Relaxed structures from a DFT study of interstitial Li at the P core of the 90° Shockley partial in InP (F-43m)

They can include metastable forms and reference structures, such as a clean host or a free molecule. Learned potentials proposed many of the starting structures, and made any amorphous part.

The defect in the dipole's cell (In288LiP288, net moment 1 μB), relaxed in r2SCAN:
577
Lattice="20.4103 -20.5032 0.021 22.9027 20.5032 -0.0398 0 0 16.707" pbc="T T T"
P 11.405 -10.691 0.016
P 25.869 -10.644 0.004
In 21.083 -9.827 0.006
In 28.271 -9.799 0.002
P 21.126 -7.268 0.008
P 28.302 -7.25 0.013
In 8.945 -6.376 0.014
In 23.535 -6.401 0.008
In 30.703 -6.41 0.031
P 37.727 -3.951 0.007
P 16.471 -3.855 -0.003
P 30.783 -3.857 0.033
P 8.848 -3.818 0.016
P 23.663 -3.844 0.012
In 3.964 -2.977 0.001
In 18.917 -2.998 0.004
In 26.068 -2.963 0.006
P 19.341 -0.463 -0.002
P 26.418 -0.422 0.01
In 8.178 0.414 0.041
In 21.741 0.44 -0.01
P 36.87 2.936 -0.008
P 22.062 2.986 -0.001
P 29.31 2.966 0.012
P 14.998 3.11 -0.008
In 17.374 3.906 0.004
In 24.484 3.86 -0.001
P 31.86 6.321 0.024
P 17.438 6.445 0.007
P 24.59 6.417 -0.001
In 34.281 7.221 -0.018
In 19.831 7.284 -0.001
In 27.01 7.265 0.004
P 12.641 9.811 -0.015
P 19.841 9.832 -0.001
P 27.046 9.827 -0.008
In 15.037 10.644 0.025
In 22.235 10.696 -0.012
In 29.465 10.68 0.001
P 29.436 13.244 -0.019
P 22.184 13.252 -0.025
In 17.403 14.013 -0.005
In 24.586 14.106 -0.027
In 19.664 17.487 -0.026
P 3.544 -0.438 0.065
In 31.804 3.724 0.086
P 15.008 13.189 0.066
In 14.532 0.601 0.205
In 33.193 -3.094 0.251
P 33.953 -0.624 0.884
In 12.041 0.605 1.457
P 36.017 -0.649 1.757
P 12.745 -3.729 1.931
In 12.665 -6.311 2.03
P 29.961 -0.468 2.024
P 11.414 3.046 2.019
In 6.742 3.904 2.034
In 13.774 3.955 2.048
In 9.054 7.298 2.033
P 17.63 -17.507 2.084
In 20.037 -16.644 2.094
P 19.911 -14.091 2.093
P 27.076 -14.055 2.073
In 15.018 -13.277 2.095
In 22.316 -13.236 2.095
P 15.028 -10.696 2.092
P 22.283 -10.68 2.093
P 29.443 -10.667 2.084
In 31.854 -9.885 2.092
In 10.206 -9.776 2.108
In 17.455 -9.834 2.097
In 24.681 -9.812 2.096
P 31.844 -7.353 2.098
P 17.508 -7.266 2.103
P 24.717 -7.259 2.095
P 10.226 -7.187 2.098
In 19.934 -6.413 2.1
In 27.118 -6.406 2.095
P 20.076 -3.853 2.109
P 27.216 -3.852 2.09
P 5.224 -3.815 2.101
In 36.528 -3.159 2.094
In 22.5 -2.975 2.101
In 29.614 -3.014 2.103
In 7.644 -2.918 2.139
In 15.268 -2.938 2.062
P 15.894 -0.45 2.114
P 22.849 -0.428 2.108
In 4.787 0.436 2.132
In 18.263 0.423 2.11
In 25.264 0.464 2.085
In 40.938 0.457 2.072
P 4.384 2.979 2.071
P 18.5 2.977 2.088
P 25.668 3.003 2.099
In 35.526 3.716 2.067
In 28.125 3.845 2.108
In 20.894 3.852 2.093
P 35.493 6.314 2.062
P 20.999 6.408 2.089
P 28.219 6.41 2.098
P 13.832 6.485 2.084
In 30.662 7.227 2.115
In 16.24 7.27 2.092
In 23.399 7.281 2.088
P 16.243 9.811 2.105
P 23.433 9.84 2.08
P 30.697 9.813 2.086
In 18.638 10.655 2.092
In 25.842 10.7 2.079
P 18.6 13.202 2.09
P 25.811 13.261 2.066
In 20.982 14.08 2.073
In 28.225 14.128 2.07
P 20.866 16.634 2.058
In 23.248 17.507 2.051
P 22.916 20.058 2.068
In 34.229 -6.539 2.206
P 33.01 2.875 2.217
P 7.243 -0.378 2.26
P 34.174 -4.005 2.378
In 32.296 0.407 2.578
P 12.313 -0.426 3.841
P 39.607 -0.436 4.046
In 37.127 0.43 3.95
In 11.633 -2.892 4.086
In 28.81 0.423 4.089
P 14.913 2.977 4.12
P 36.855 2.971 4.124
P 7.864 3.108 4.147
In 39.292 3.839 4.121
In 10.245 3.961 4.106
P 10.246 6.497 4.124
P 24.458 16.647 4.144
In 19.658 17.525 4.123
P 21.234 -17.517 4.183
In 23.629 -16.654 4.188
P 16.273 -14.104 4.176
P 23.505 -14.102 4.185
In 18.693 -13.247 4.18
In 25.896 -13.241 4.179
P 11.412 -10.682 4.19
P 18.673 -10.687 4.18
P 25.85 -10.691 4.182
In 28.246 -9.858 4.177
In 13.827 -9.778 4.171
In 21.087 -9.831 4.182
P 21.136 -7.272 4.183
P 28.244 -7.32 4.184
P 13.854 -7.192 4.151
In 30.658 -6.582 4.191
In 16.304 -6.377 4.187
In 23.542 -6.4 4.182
In 9.026 -6.246 4.188
P 30.627 -4.063 4.172
P 37.729 -3.915 4.188
P 16.417 -3.811 4.195
P 23.676 -3.844 4.183
P 9.063 -3.637 4.196
In 3.953 -2.989 4.186
In 18.885 -2.978 4.194
In 26.083 -2.977 4.178
P 3.59 -0.442 4.201
P 26.412 -0.43 4.172
In 1.186 0.441 4.175
In 14.7 0.408 4.174
In 21.733 0.442 4.223
P 22.058 2.99 4.189
P 29.332 2.952 4.202
In 17.305 3.834 4.162
In 24.476 3.872 4.183
P 17.403 6.387 4.177
P 24.597 6.432 4.179
P 31.865 6.35 4.226
In 19.801 7.246 4.175
In 34.295 7.233 4.155
In 12.644 7.306 4.168
In 27.017 7.295 4.179
P 12.637 9.839 4.179
P 19.831 9.798 4.175
P 27.07 9.862 4.168
In 15.051 10.613 4.203
In 22.225 10.675 4.171
In 29.494 10.734 4.162
P 15.036 13.147 4.243
P 22.185 13.231 4.161
P 29.505 13.316 4.152
In 17.405 14.036 4.178
In 24.584 14.092 4.157
P 19.313 -0.442 4.251
In 31.83 3.766 4.3
In 32.922 -3.127 4.447
In 8.349 0.594 4.388
P 32.235 -0.637 5.07
In 10.853 0.622 5.617
P 30.188 -0.62 5.985
P 36.169 -0.506 6.063
In 40.843 0.433 6.143
In 36.519 -3.055 6.247
P 11.414 3.061 6.173
In 13.792 3.89 6.194
P 13.824 6.435 6.244
P 35.553 6.406 6.24
In 9.058 7.296 6.227
P 25.806 13.245 6.247
In 20.98 14.093 6.242
In 28.219 14.105 6.238
P 20.854 16.651 6.215
In 23.237 17.523 6.225
P 22.876 20.074 6.195
P 17.605 -17.518 6.253
In 20.02 -16.66 6.267
P 19.901 -14.102 6.271
P 27.078 -14.056 6.283
In 15.068 -13.226 6.265
In 22.307 -13.247 6.273
P 15.05 -10.658 6.255
P 22.275 -10.688 6.273
P 29.445 -10.666 6.27
In 31.85 -9.863 6.295
In 10.209 -9.77 6.275
In 17.477 -9.818 6.267
In 24.673 -9.821 6.267
P 17.526 -7.257 6.262
P 24.707 -7.268 6.273
P 31.842 -7.326 6.305
P 10.225 -7.182 6.275
In 34.242 -6.538 6.341
In 19.953 -6.408 6.272
In 27.11 -6.435 6.276
In 12.665 -6.316 6.262
P 20.099 -3.851 6.269
P 27.189 -3.883 6.277
P 5.212 -3.843 6.266
P 12.731 -3.729 6.267
In 29.587 -3.113 6.251
In 22.526 -2.977 6.278
In 7.621 -2.933 6.265
In 15.231 -2.944 6.306
P 22.921 -0.435 6.289
In 4.666 0.435 6.327
In 18.101 0.435 6.318
In 25.334 0.462 6.285
P 4.385 2.987 6.267
P 18.457 2.977 6.266
P 25.667 3.009 6.273
In 20.872 3.845 6.271
In 35.638 3.844 6.251
In 6.751 3.901 6.263
In 28.11 3.858 6.26
P 20.986 6.402 6.269
P 28.217 6.421 6.267
In 16.228 7.245 6.264
In 23.391 7.273 6.267
In 30.646 7.279 6.281
P 16.245 9.786 6.285
P 23.429 9.831 6.262
P 30.69 9.851 6.259
In 18.637 10.643 6.261
In 25.841 10.685 6.259
P 18.606 13.19 6.254
P 34.204 -4 6.424
P 7.045 -0.433 6.355
P 15.631 -0.396 6.397
P 33.219 2.942 6.377
In 33.88 0.458 6.688
P 10.707 -0.411 8.045
In 37.384 0.401 8.106
P 13.89 -7.236 8.329
P 37.716 -3.941 8.316
In 11.288 -2.924 8.271
P 39.768 -0.454 8.267
P 26.625 -0.426 8.29
In 29.119 0.432 8.257
P 36.88 2.933 8.314
P 7.934 2.997 8.334
P 29.382 2.981 8.314
P 14.933 3.138 8.342
In 39.291 3.847 8.316
In 10.28 3.927 8.269
P 10.247 6.464 8.313
In 12.646 7.274 8.334
In 34.301 7.254 8.331
In 22.229 10.695 8.348
P 22.184 13.251 8.337
P 29.444 13.255 8.337
In 17.401 14.018 8.332
In 24.587 14.107 8.333
P 24.464 16.663 8.316
In 19.653 17.493 8.307
P 21.217 -17.519 8.361
In 23.611 -16.652 8.369
P 16.278 -14.095 8.356
P 23.506 -14.094 8.363
In 18.697 -13.24 8.362
In 25.886 -13.19 8.354
P 11.412 -10.665 8.368
P 18.674 -10.677 8.361
P 25.869 -10.643 8.358
In 13.84 -9.808 8.351
In 21.09 -9.822 8.363
In 28.271 -9.801 8.355
P 21.14 -7.262 8.365
P 28.302 -7.25 8.367
In 8.955 -6.366 8.368
In 16.331 -6.406 8.356
In 23.551 -6.394 8.367
In 30.704 -6.416 8.387
P 30.778 -3.854 8.374
P 8.865 -3.801 8.371
P 16.474 -3.847 8.355
P 23.699 -3.834 8.367
In 3.97 -2.977 8.362
In 18.924 -2.996 8.363
In 26.114 -2.958 8.373
P 19.328 -0.456 8.358
P 3.548 -0.438 8.428
In 1.116 0.43 8.363
In 8.256 0.437 8.407
In 21.743 0.44 8.357
P 22.057 2.988 8.359
In 31.852 3.813 8.392
In 17.352 3.894 8.356
In 24.481 3.866 8.363
P 17.417 6.435 8.362
P 24.589 6.422 8.358
P 31.871 6.386 8.358
In 19.815 7.278 8.357
In 27.015 7.261 8.365
P 12.639 9.811 8.354
P 19.834 9.826 8.358
P 27.05 9.825 8.352
In 15.046 10.613 8.372
In 29.467 10.69 8.354
P 15.022 13.149 8.403
In 14.616 0.632 8.508
In 33.2 -3.123 8.58
P 33.974 -0.648 9.05
P 36.013 -0.666 9.975
In 11.922 0.633 10
P 12.736 -3.743 10.298
P 17.614 -17.518 10.437
In 20.021 -16.652 10.45
P 19.906 -14.096 10.449
P 27.076 -14.046 10.429
In 15.027 -13.274 10.446
P 15.034 -10.692 10.446
P 22.287 -10.68 10.449
P 29.44 -10.66 10.442
In 12.664 -6.328 10.389
In 36.516 -3.172 10.411
In 15.249 -2.968 10.418
P 22.927 -0.428 10.43
P 30.048 -0.448 10.441
In 18.219 0.437 10.449
In 25.381 0.445 10.379
In 40.834 0.43 10.409
P 4.393 2.982 10.429
P 18.478 2.985 10.444
P 25.706 2.992 10.435
P 11.404 3.09 10.387
In 35.53 3.723 10.391
In 6.748 3.914 10.398
In 20.884 3.855 10.445
In 13.776 3.973 10.445
P 35.506 6.322 10.403
P 20.991 6.41 10.445
P 28.237 6.374 10.443
P 13.828 6.496 10.447
In 9.053 7.306 10.395
In 23.395 7.281 10.445
P 23.431 9.84 10.437
P 30.697 9.822 10.441
In 18.631 10.666 10.446
In 25.842 10.699 10.435
P 18.586 13.214 10.439
P 25.813 13.261 10.424
In 20.968 14.092 10.425
In 28.227 14.129 10.429
P 20.841 16.645 10.405
In 23.225 17.514 10.4
P 22.843 20.059 10.399
In 22.311 -13.237 10.451
In 31.844 -9.865 10.457
In 10.209 -9.776 10.465
In 17.461 -9.831 10.451
In 24.686 -9.807 10.453
P 17.516 -7.262 10.458
P 24.731 -7.253 10.453
P 31.833 -7.33 10.47
P 10.223 -7.187 10.457
In 34.24 -6.58 10.532
In 19.945 -6.41 10.454
In 27.133 -6.392 10.456
P 5.229 -3.812 10.461
P 20.097 -3.848 10.46
P 27.258 -3.837 10.458
In 22.527 -2.971 10.452
In 29.667 -2.996 10.479
In 7.648 -2.912 10.495
P 15.81 -0.45 10.481
In 4.802 0.438 10.485
P 33.018 2.938 10.502
In 28.178 3.795 10.453
In 30.662 7.241 10.46
In 16.24 7.272 10.456
P 16.24 9.812 10.469
P 7.27 -0.367 10.602
P 34.193 -4.07 10.672
In 32.435 0.435 10.751
P 12.341 -0.454 12.282
In 36.881 0.352 12.291
P 39.503 -0.433 12.393
P 21.226 -17.518 12.533
In 23.622 -16.65 12.54
P 16.255 -14.139 12.529
P 23.508 -14.095 12.537
In 18.675 -13.266 12.534
In 25.899 -13.224 12.535
P 11.417 -10.688 12.545
P 18.668 -10.702 12.534
P 25.868 -10.67 12.538
In 13.831 -9.783 12.527
In 21.082 -9.838 12.537
In 28.263 -9.814 12.535
P 21.138 -7.278 12.537
P 28.286 -7.269 12.545
P 13.856 -7.196 12.51
In 16.305 -6.377 12.539
In 23.545 -6.402 12.539
In 9.022 -6.253 12.55
P 37.703 -3.901 12.536
P 16.417 -3.807 12.547
P 23.69 -3.848 12.537
In 3.939 -2.986 12.537
In 18.888 -2.977 12.536
In 11.619 -2.929 12.457
P 3.551 -0.442 12.524
P 26.426 -0.439 12.513
In 1.138 0.433 12.502
In 21.741 0.436 12.526
P 36.796 2.92 12.465
P 14.916 2.99 12.498
P 22.068 2.984 12.524
P 7.864 3.113 12.508
In 17.311 3.844 12.535
In 39.245 3.792 12.474
In 24.495 3.853 12.522
In 10.241 3.97 12.511
P 17.402 6.396 12.541
P 24.605 6.417 12.523
P 10.247 6.504 12.485
In 34.319 7.227 12.508
In 12.643 7.315 12.537
In 19.8 7.255 12.534
In 27.027 7.275 12.52
P 12.636 9.848 12.535
P 19.825 9.807 12.529
P 27.072 9.846 12.516
In 22.219 10.682 12.525
In 29.493 10.725 12.524
P 22.174 13.238 12.512
P 29.503 13.308 12.51
In 17.389 14.053 12.528
In 24.574 14.097 12.508
P 24.442 16.651 12.492
In 19.63 17.552 12.472
In 30.689 -6.448 12.559
P 30.731 -3.912 12.578
P 9.053 -3.642 12.557
In 26.103 -2.984 12.551
P 19.297 -0.436 12.574
In 28.853 0.345 12.593
In 14.714 0.432 12.599
P 29.377 2.917 12.57
In 31.856 3.827 12.6
P 31.875 6.384 12.58
In 15.048 10.628 12.568
P 15.023 13.16 12.606
In 33.075 -2.978 12.715
In 8.354 0.599 12.747
P 33.578 -0.52 12.761
Li 31.72 0.915 13.715
In 10.829 0.601 14.031
In 40.791 0.411 14.47
P 11.428 3.046 14.546
P 22.847 20.076 14.54
P 17.582 -17.532 14.606
In 20 -16.671 14.615
P 19.894 -14.11 14.623
P 27.078 -14.051 14.635
In 15.047 -13.259 14.617
In 22.302 -13.249 14.625
P 15.039 -10.685 14.609
P 22.277 -10.69 14.626
P 29.449 -10.653 14.623
In 10.209 -9.782 14.632
In 17.465 -9.832 14.618
In 24.675 -9.815 14.621
In 31.85 -9.835 14.643
P 17.518 -7.269 14.612
P 24.716 -7.262 14.63
P 10.225 -7.192 14.632
In 19.944 -6.414 14.619
In 27.118 -6.407 14.634
In 12.664 -6.319 14.622
P 20.088 -3.857 14.614
P 27.227 -3.862 14.648
P 5.201 -3.847 14.614
P 12.733 -3.73 14.633
In 36.545 -3.061 14.644
In 22.514 -2.983 14.619
In 29.612 -2.974 14.649
In 7.606 -2.924 14.625
P 30.073 -0.505 14.65
P 36.42 -0.506 14.62
P 22.89 -0.44 14.612
In 4.625 0.432 14.65
In 25.301 0.455 14.613
P 4.376 2.989 14.614
P 18.477 2.974 14.62
P 25.679 2.998 14.617
In 20.886 3.84 14.613
In 28.132 3.848 14.621
In 35.598 3.773 14.6
In 6.742 3.904 14.622
In 13.812 3.882 14.602
P 35.53 6.35 14.603
P 13.828 6.431 14.601
P 20.994 6.399 14.616
P 28.217 6.412 14.618
In 9.056 7.307 14.586
In 16.226 7.256 14.632
In 23.399 7.267 14.61
P 23.429 9.826 14.608
P 30.693 9.833 14.618
In 18.633 10.654 14.616
In 25.84 10.681 14.604
P 18.593 13.201 14.606
P 25.8 13.241 14.592
In 20.968 14.102 14.594
In 28.212 14.102 14.591
P 20.832 16.659 14.563
In 23.219 17.527 14.573
P 31.848 -7.297 14.653
In 34.238 -6.479 14.704
In 15.236 -2.926 14.661
P 6.993 -0.433 14.673
In 18.107 0.431 14.675
In 30.647 7.257 14.661
P 16.24 9.8 14.65
P 34.2 -3.94 14.784
P 15.651 -0.387 14.793
P 33.153 2.844 14.752
In 34.069 0.341 15.124
P 10.562 -0.444 16.388
In 11.262 -2.914 16.621
In 28.85 0.428 16.615
In 10.279 3.911 16.641
P 21.21 -17.522 16.706
In 23.603 -16.654 16.716
P 16.273 -14.095 16.713
P 23.504 -14.095 16.714
In 18.694 -13.243 16.713
In 25.885 -13.191 16.708
P 18.668 -10.682 16.713
In 13.83 -9.822 16.703
P 13.885 -7.248 16.684
In 16.325 -6.411 16.706
P 39.859 -0.455 16.682
In 1.115 0.428 16.698
In 37.499 0.429 16.661
P 7.925 2.988 16.682
In 39.286 3.851 16.671
P 10.247 6.456 16.661
In 12.646 7.273 16.686
P 24.459 16.662 16.659
